At the transition-state theory on r²SCAN+rVV10 level, the reaction Ti(NMe2)4 → C8H23N4Ti* + H* (by C-H scission; Ti(NMe2)4 = tetrakis(dimethylamido)titanium) at a full inhibitor layer of acetylacetone (enol) (bound by Hacac → C5H7O2* + ½ H2; 2.5 per nm²) on clean ruthenium (0001) surface (1.57 nm² periodic slab, gas held at 10 Pa) (remark: not checked against measurements; the inhibitors move aside, over an unknown barrier; with estimated vibrations) shows a log10 of the prefactor of the reaction from the adsorbed state in s⁻¹ at 250 °C of 8.1 and a log10(k/s⁻¹) from the adsorbed state at 250 °C of -4.2.
At the transition-state theory on r²SCAN+rVV10 level, the reaction Mo(CO)6 → MoC6O6(NH2)* (in which the surface's Si-N bond parts, with what it took from the surface in brackets) at a full inhibitor layer of methanesulfonic acid (bound by MeSO3H + NH2* → CH3SO3* + NH3; 3.4 per nm²) on amorphous Si3N4 with 4.3 NH2 and 4.3 NH per nm² (1.16 nm² cell, gas at 10 Pa) (remark: not checked against measurements; an unconfirmed saddle; its edge-sharing tetrahedra may be unusually reactive; one patch of a glass that a learned potential made; the slab has a lower form; with estimated vibrations) shows a log10 of the prefactor of the reaction from the adsorbed state in s⁻¹ at 250 °C of 12.2 and a log10(k/s⁻¹) from the adsorbed state at 250 °C of -10.5.
At the transition-state theory on r²SCAN+rVV10 level, the reaction AlMe3 → AlMe2* + Me* (AlMe3 = trimethylaluminium) at a full inhibitor layer of (dimethylamino)trimethylsilane (bound by SiMe3(NMe2) → SiC5H14N* + ½ H2; 2.0 per nm²), less one molecule per cell, on clean tungsten (110) surface (1.48 nm² periodic slab, gas held at 10 Pa) (remark: not checked against measurements; with estimated vibrations) shows a log10 of the prefactor of the reaction from the adsorbed state in s⁻¹ at 250 °C of 13.1 and a log10(k/s⁻¹) from the adsorbed state at 250 °C of 11.3.
According to transition-state theory on r²SCAN+rVV10, the reaction MoOF4 → MoOF3* + F* (opening one of the surface's Si-O bonds) on amorphous SiO2 with 4.1 OH per nm² (1.45 nm² cell, gas at 10 Pa) (remark: this method missed its lab check on sticking probabilities; one patch of a glass that a learned potential made; the slab has a lower form; with estimated vibrations) has a log10 of the prefactor of the reaction from the adsorbed state in s⁻¹ at 250 °C of 12.5 and a log10(k/s⁻¹) from the adsorbed state at 250 °C of 5.2.